Within PBEsol, the band of the symmetric Hf-Cl stretch of Cl bonded to Hf (mixed with the skeletal bend at Hf bonded to three Cl and three O; one mode per cell) at the reacting site after the step Ta-O-H* + HfCl4 → Ta-O-HfCl3* + HCl (earlier: TaCl5 binds at O-H and loses Cl as HCl, then H2O replaces the grafted group's Cl with OH, releasing HCl (four times)) on (101) surface of α-cristobalite SiO2 with 4.9 Q³ silanols/nm² (A_cell = 1.6 nm²) (remark: not checked against measurements; the product may have lower forms; less sure, as it couples to atoms that were held) is found to have an infrared intensity (per cell, field normal to the surface) of 2.9 km/mol.